NiAl₂TeO₆ (No. 15) by r2SCAN+U → calculated smallest valence-to-conduction band separation at the same k-point 3.08 eV, calculated band gap with SOC 2.99 eV
NaCaBrCl2 (P21/m) by r2SCAN+rVV10 → hole eff. mass (15° from a) 4.6 mₑ, hole effective mass along the b axis 5.1 mₑ, effective mass of holes at 15° to the ab-plane normal 12 mₑ
Ra₂SeS (No. 166) by r2SCAN+rVV10 → enthalpy of formation -2.3 eV/atom
Na₄PtSc₃O₈ (No. 12) by r2SCAN → electron effective mass along the a axis 1.2 mₑ, electron effective mass along b 4.2 mₑ, out-of-plane (⊥ ab) electron effective mass m* 27 mₑ
YbHg (No. 221) by r2SCAN → ε_2 at 0.5 eV excluding the intraband (Drude) term 87, ε_2 at 0.75 eV excluding the intraband (Drude) term 71, ε_2 at 1 eV excluding the intraband (Drude) term 34, ε_2 at 1.25 eV excluding the intraband (Drude) term 27, ε_2 at 1.5 eV excluding the intraband (Drude) term 14, ε_2 at 2 eV excluding the intraband (Drude) term 12
Ba₃Fe₂TiO₈ (No. 40) by r2SCAN+U → d ln μ/d ln V of the magnetic moment μ 0.06, bulk modulus 109 GPa
Ba₃Sr₃Sb₂As₄ (No. 189) by r2SCAN+rVV10 → EFG tensor eigenvalue V_zz for Ba -5.31 ×10²¹ V/m², asymmetry parameter η of the Ba EFG tensor 0.53, magnitude of the Ba quadrupole coupling constant 30.3 MHz, Ba NQR frequency ν_NQR (highest line) 15.8 MHz, EFG tensor eigenvalue V_zz for Sr 1.55 ×10²¹ V/m², asymmetry parameter η of the Sr EFG tensor 0.45
C₁₆H₁₈N₂O₉ (No. 1) by r2SCAN+rVV10 → electron DOS effective mass 5.4 mₑ, effective density of states for electrons at T = 300 K 3.1e+20 per cm³, CB1–CB2 separation 0.31 eV, valence-band hole effective mass 4.5 mₑ, m_dh* 6.5 mₑ, effective density of states for holes at T = 300 K 4.1e+20 per cm³